DFT results

Within LDA, a sheet of Pb2SSe (remark: doubtful) is found to have an ionization potential (IP) of 4.53 eV.
A sheet of Ge2SbAlS5 (-0.8% biaxial strain in its plane) was studied in GGA-PBE (remark: doubtful), where its ionization potential (IP) equals 4.71 eV.
A sheet of ZrS2 (isotropic in-plane strain of +1.5%) was studied in HSEsol, where its ionization potential (IP) equals 7.17 eV.
A sheet of MoS2 was studied in HSE, where its ionization potential (IP) equals 6.36 eV.